First-principles data

At the PBEsol+U level, neutral interstitial copper in SrGeF₆ in R-3, No. 148 (supercell size: 32 atoms) shows a net spin magnetization integrated over the cell of 1 μ_B and a largest atomic spin magnetic moment of 0.510 μ_B. According to PBE0, a neutral aluminum vacancy (next to 1 N) in Al₃NP₂ in P6₃mc, No. 186 (supercell size: 48 atoms) (remark: doubtful) has a net spin magnetization integrated over the cell of 0.500 μ_B and a largest atomic spin magnetic moment of 0.074 μ_B.